Simulation summary

tin interstitial in amorphous Ru₇₀Ta₃₀, optimized from starting points in the largest free-volume pockets, avg. over sites; r2SCAN (remark: this method missed its lab check; a learned potential made the glass; single hops understate the barrier to diffusion); lowest single-hop migration barrier 1.78 eV
hafnium interstitial in amorphous Ru₈₀P₂₀, optimized from starting points in the largest free-volume pockets, avg. over sites; PBEsol on r²SCAN geometries (remark: the same calculation in r2SCAN missed its lab check; a learned potential made the glass; other atoms move most in some hops; single hops understate the barrier to diffusion); lowest single-hop migration barrier 2.09 eV